DFT results

QSGW gives Hf₂N₂Se [No. 71] a minimum direct band gap (QSGW) of 3.84 eV.
QSGW gives LiGaS₂ [No. 33] a minimum direct band gap (QSGW) of 5.55 eV. When LiGaS2 (Pna21) is measured, the band gap is 4.15 eV.
QSGW predicts that Nb₂O₂BrF₅ [No. 2] has a minimum direct band gap (QSGW) of 4.31 eV.